Computed values

According to HSE06 with spin–orbit coupling, electrons in the conduction band of La$_{2}$O$_{2}$(CO$_{3}$) [C2/c, no. 15] has a peak thermoelectric power factor per relaxation time at 300 K of 10 ×10¹⁰ W/(m K² s), a peak thermoelectric power factor per relaxation time at 600 K of 23 ×10¹⁰ W/(m K² s) and a peak thermoelectric power factor per relaxation time at 900 K of 32 ×10¹⁰ W/(m K² s).
According to r²SCAN with spin–orbit coupling, holes in RbLiCrO4 [P31c] has a peak thermoelectric power factor per relaxation time at 300 K of 19 ×10¹⁰ W/(m K² s), a peak thermoelectric power factor per relaxation time at 600 K of 24 ×10¹⁰ W/(m K² s) and a peak thermoelectric power factor per relaxation time at 900 K of 22 ×10¹⁰ W/(m K² s).
According to HSE06 with spin–orbit coupling, holes in AgGaGeSe4 [I-4] has a peak thermoelectric power factor per relaxation time at 300 K of 27 ×10¹⁰ W/(m K² s), a peak thermoelectric power factor per relaxation time at 600 K of 47 ×10¹⁰ W/(m K² s) and a peak thermoelectric power factor per relaxation time at 900 K of 54 ×10¹⁰ W/(m K² s).
According to HSE06 with spin–orbit coupling, electrons in the conduction band of TiRuIrGa [F$\bar{4}$3m, no. 216] has a peak thermoelectric power factor per relaxation time at 300 K of 47 ×10¹⁰ W/(m K² s), a peak thermoelectric power factor per relaxation time at 600 K of 87 ×10¹⁰ W/(m K² s) and a peak thermoelectric power factor per relaxation time at 900 K of 110 ×10¹⁰ W/(m K² s).